Computed values

Au₄Cu₄In (space group I4/m, no. 87), (100) facet, 12.1 Å thick film / HISS (remark: doubtful) / density of states within about 0.2 eV of the Fermi level 0.297 states/eV per atom